DFT results

When Al(As) in zinc-blende AlAs (net spin 1 μB at charge -1 and 0 μB at charge -2) is calculated with HISS (remark: such values missed their lab check), the vertical emission energy if radiative (electron capture at charge -1) is 0.21 eV, the vertical photoionization energy (electron release from charge -2) is 0.83 eV, the vertical emission energy if radiative (hole capture at charge -2) is 1.55 eV and the vertical photoionization energy (hole release from charge -1) is 2.17 eV.
We ran DFT (LDA) on w-Zn0.67Mg0.33O with 8.33% Sc and 4.17% compensating vacancies on the cation sublattice (stress-free, one quasi-random Zn26Mg16Sc4O48 cell) (remark: not checked against measurements; functionals disagree widely) and found that its electromechanical coupling kt² is 30.2 %.
When C on Si's site next to S on O's site in alpha-quartz SiO2 [P3221] (charge +1, spin 1/2, about C1 symmetry, nucleus: O with 2 Si at 1.61 Å, 2.88 Å from the atom with the most spin) is calculated with DFT-HSE06, the isotropic ¹⁷O hyperfine coupling a is -8.85 MHz, the axial ¹⁷O hyperfine coupling b (A∥ = a + 2b) is -5.32 MHz, the quadrupole coupling eQVzz/h of ¹⁷O is -4.82 MHz, the field-gradient asymmetry η is 0.22, the net spin on the atom (in its Voronoi cell) is 0.031 electrons and the net s spin on the atom (in its PAW sphere) is 0.001 electrons.
When Pb(Zn) in ordered Mg0.5Zn0.5Se [P-4m2] (an ordered alloy) is calculated with DFT-HSE06 (remark: spin-orbit coupling matters here, and is left out; the host's gap may be too narrow), the transition level above valence band (+2/+1) is 0.54 eV, the transition level below conduction band (+2/+1) is 2.40 eV, the transition level above valence band (+1/0) is 1.06 eV and the transition level below conduction band (+1/0) is 1.88 eV.
When the reaction TaH2(NH3)Cp2* → TaH2(NH2)Cp2* + H* on N-terminated ε-TaN(10-11) is calculated with harmonic transition-state theory on RPBE//rev-vdW-DF2 (remark: the saddle is mainly another motion than the bond's breaking), the log10 of the backward rate constant in s⁻¹ (300 °C, per site at unit coverages) is -7.7.
When HF2⁻ attack on a Ga(OH)2(H2O)-OGa(OH)2(H2O) cluster representing Ga2O3 with Ga–O bond rupture in aqueous medium (3 further explicit waters, etchant at 1 mol/L, a path on which the metal first binds the new group) is calculated with ωB97M-V/SMD//B3LYP-D4 (remark: this method missed its lab check; the change with temperature is unreliable; the metal has fewer neighbors than in many solids, so may react far more easily than its film; the metal may hold too few waters; ωB97M-V's barriers on metals are below measured ones; forms with a further bridge, which can be much lower, were left out), the Gibbs energy barrier at 80 °C (largest rise from the reactants or any minimum reached first) is 19.7 kJ/mol and the log10 of the Eyring rate per bond in s⁻¹ (80 °C, 1 mol/L of etchant) is 10.0.
When the reaction Ir(cod)(Cp)* → Ir(cyclo[CCHCHCHCH])(cod)* + H* on Ir(111) precovered with 5.6 CO per nm² (1.61 nm² cell, cod: 1,5-cyclooctadiene) is calculated with r²SCAN+rVV10//rev-vdW-DF2 (remark: the same calculation in rev-vdW-DF2 missed its lab check on clean surfaces' barriers; the barrier may be too low, as DFT didn't follow the whole path; the top lies below the separated reactants or products), the activation barrier from the adsorbed reactant is -0.08 eV and the energy of the transition state less that on the clean surface, both relative to the gas is 0.01 eV.
When an AbbA CbbC bilayer of GaSe-type Ga2SSe with an Se/Se interface, atomic planes S-Ga-Ga-Se-Se-Ga-Ga-S from the bottom (sites lettered from the bottom, anions in capitals) is calculated with rev-vdW-DF2 (remark: not checked against measurements), the valence band maximum relative to the vacuum above is -6.017 eV and the conduction band minimum relative to the vacuum above is -4.407 eV.
We ran DFT-r2SCAN on a Zn atom (bonded to 4 O; 3.92 Å from the defect) at an O vacancy (charge +2; the missing O was bonded to 4 Zn; nearest metals Zn at 2.0 Å, Zn at 2.1 Å, Zn at 2.3 Å, Zn at 2.5 Å and Zn at 3.5 Å) in amorphous indium-zinc oxide (1:2 In:Zn) (remark: not checked against measurements; a learned potential made the glass; includes a lasting rearrangement of the glass; without the cell's charged background, about 0.2 eV higher per unit of positive charge; with the core hole its sign may differ) and found that its initial-state Zn 1s binding-energy shift (relative to its element's mean in the defect-free film) is 0.42 eV and its initial-state Zn 1s binding-energy shift (relative to the same atom without the defect) is 0.04 eV.
We ran DFT-PBEsol on the N(Ge)–Sn(Ge) pair in diamond-cubic Ge [Fd-3m] (at the measured lattice, charge +1, C3v symmetry, local vibrational mode: the 2nd highest of 2, 2-fold degenerate) and found that its harmonic wavenumber (64-site cell, one k-point) is 390 cm-1.
When Pca2₁ Hf0.5Zr0.5O2 with 6.25% Lu on cation sites, compensated by vacancies on 1.56% of O sites ((001) film at +2% biaxial strain, one quasi-random Hf15Zr15Lu2O63 cell, uniform polarization reversal with the polar and spacer layers swapping roles) is calculated with r²SCAN+rVV10 (remark: not checked against measurements), the energy of the reversed state relative to the start, with the dopants left in place is 6.9 meV per formula unit and the spontaneous polarization (half the charge switched along c) is 42.2 μC/cm².
When the gas-phase dissociative ionization e⁻ + MgCp(vinyl) → MgCp⁺ + C2H3 + 2 e⁻ is calculated with B2GP-PLYP-D3(BJ)//ωB97X-D3(BJ) (remark: not checked against measurements), the thermochemical threshold energy at 0 K is 9.65 eV.
When Mg substituting for Ni at the Σ3 (111)[1-10] symmetric tilt grain boundary in NiAl with the CsCl structure (one solute atom per 0.57 nm²) is calculated with DFT-r2SCAN (remark: not checked against measurements), the segregation energy from a substitutional site in bulk NiAl (negative if bound) (most stable site) is -0.32 eV.
We ran DFT-r2SCAN on Ca(Al) in Al7BN8 [Cm] (an ordered alloy, on the 4b site with 4 N neighbours at a mean 1.90 Å) (remark: this charge state isn't settled) and found that its local moment on the Ca atom (charge +2, in its PAW sphere) is 0.04 μB.
When vacancy-mediated niobium diffusion in Ni2Si [Pnma] (on Ni's site, paired with a vacancy of Ni, axes b < a < c, rich limits set by the pure elements or spontaneous vacancies, ignoring other compounds) is calculated with optB86b-vdW on r²SCAN geometries (remark: the same calculation in r2SCAN missed its lab check; diffusion in real samples may be far faster), the activation energy of diffusion with equilibrium vacancies (Ni-rich) is 2.68 eV and the activation energy of diffusion with equilibrium vacancies (Si-rich) is 1.87 eV.
We ran DFT-r2SCAN on an O atom (bonded to 1 In, 1 Ga and 1 Zn; 1.77 Å from the defect) at interstitial H (charge -1; as a hydroxyl; nearest metals Ga at 2.3 Å, Zn at 2.6 Å, Ga at 2.6 Å, In at 2.8 Å and Zn at 2.9 Å) in amorphous InGaZnO_x (In/Ga/Zn molar ratio 1/4/1) (remark: such values missed their lab check; a learned potential made the glass; metals trap two of the electrons, and in HSE06 such forms are almost never as stable as charge +1; includes a lasting rearrangement of the glass) and found that its quadrupole coupling C_Q of ¹⁷O is -3.43 MHz and its field-gradient asymmetry η is 0.81.